r2SCAN run on zirconium nickel tin half-Heusler (110), non-spin-polarized finished: surface energy per unit area = 2.03 J m-2
PBEsol run on Os₄TaHfSc₂ [P4/mmm, #123] finished: minimum eigenvalue of the electron-phonon resistivity tensor ρe-ph at room temperature = 3.81 μΩ·cm, ratio of the largest to the smallest principal resistivity = 1.03, phonon-limited electrical resistivity at 77 K from the Ziman formula = 0.59 μΩ·cm, phonon-limited TCR at room temperature = 0.364 % per K, electron momentum relaxation time at room temperature (Drude model) = 44.1 fs, plasma frequency (PBEsol) = 5.35 eV
r2SCAN+rVV10 run on vacancy-ordered double perovskite Cs2TeBr6 [Fm-3m], (331) surface finished: surface energy per unit area = 0.18 J m-2
r2SCAN+rVV10 run on Ga₂Er₁₅Si₁₄ [Pmma, #51] finished: mass density = 7.91 g/cc, E_hull (compound itself excluded from the hull) = 8 meV/atom, density of states at the Fermi level = 0.44 per eV per atom
r2SCAN run on ordered SrMg₂In₀.₇₅Ga₀.₇₅Al₀.₅N₄ [Pm, #6] finished: heat of formation = -0.83 eV atom⁻¹
r2SCAN run on PtO (platinum monoxide) [P4₂/mmc, #131] finished: net spin moment = 0.00 μ_B/atom
r2SCAN run on SnTi (101̄1) [P6₃/mmc, #194] finished: surface energy per unit area = 0.96 J m-2
r2SCAN+rVV10 run on CsKI2 [P4/mmm] finished: B0 = 15 GPa
r2SCAN run on Mg3P2 [Ia-3] finished: static relative permittivity = 11.0
r2SCAN run on Ag₆MgY₂ [I4/mmm, #139] finished: current spin polarisation (positive for majority spin) = 0.00 %, lowest intraband plasma frequency over all polarization directions = 4.13 eV, maximum directional plasma frequency ωp,max = 5.03 eV, resistivity–MFP product = 16.5 10⁻¹⁶ Ω m², best-axis ρλ product = 15.5 10⁻¹⁶ Ω m², ρλ figure of merit along the least favorable axis = 18.7 10⁻¹⁶ Ω m²
optB86b-vdW run on Sn₂GeAs₂ [R3̄m, #166] finished: cell volume per atom = 23.8 Å3/atom
r2SCAN, with a core hole run on LuScMo2C4 [P-3m1], element: C finished: average C 1s binding energy (core-hole method) = 281.75 eV, range of C 1s core-level binding energies across sites = 0.00 eV
r2SCAN run on ordered Sn₀.₂₅Ge₀.₇₅B₃ (110) [Ima2, #46] finished: surface energy per unit area = 1.82 J m-2
r2SCAN with independent particles and HSE06's gap, at 589 nm run on Sn₄Ti₉O₂₆ [C2/m, #12], gap: HSE06, wavelength: 589, thickness: 500 finished: index of refraction at λ = 589 nm (if hν is below the direct bandgap) = 2.22, birefringence at 589 nm (if below the direct band gap) = 0.297
r2SCAN run on Ga₂GeB₂O₈ [P2₁/c, #14] finished: mass density = 5.15 g/cc, E_hull (compound itself excluded from the hull) = 48 meV/atom, cohesive energy per atom = 5.61 eV atom⁻¹
phonons alone in PBEsol, at 300 K run on Rh3Sn2Bi [P-62m] finished: electron MFP at room temperature = 12.7 nm
r2SCAN run on LiBrO₃ [Pnma, #62] finished: modulus of elasticity in shear = 28 GPa, E-modulus = 69 GPa
r2SCAN run on Sn3W2O9 [P63/m] (remark: with spin-orbit coupling) finished: E_hull (compound itself excluded from the hull) = 73 meV/atom
a photodiode's simulation (drift-diffusion, with HSE06's gap and AMSET on r2SCAN's bands) run on CsGeCl₃ (caesium germanium chloride) [Cmc2₁, #36] finished: photodiode 3 dB bandwidth = 18.42 GHz, efficiency-bandwidth product = 18.07 GHz, photocurrent density at saturation = 3743.8 A/cm², QE (λ = 430 nm) = 98 %
a fit to the RPA's screening (on r2SCAN's bands) run on Be₇SiN₆ [P4̄m2, #115] finished: inverse screening length = 1.49 Å⁻¹
r2SCAN run on ordered LiTaTe₀.₅Se₁.₅ [P3m1, #156] finished: modulus of elasticity in shear = 47 GPa, E-modulus = 115 GPa
HSE06 run on Be₃CdSe₄ [Pmn2₁, #31] finished: heat of formation = -0.85 eV atom⁻¹
HSE06 run on CdZnGeSiAs4 [I-4] finished: calculated direct gap Eg^dir = 1.06 eV
r2SCAN run on Co₃P (tricobalt phosphide) [Pnma, #62], (011) facet finished: electron work function = 4.73 eV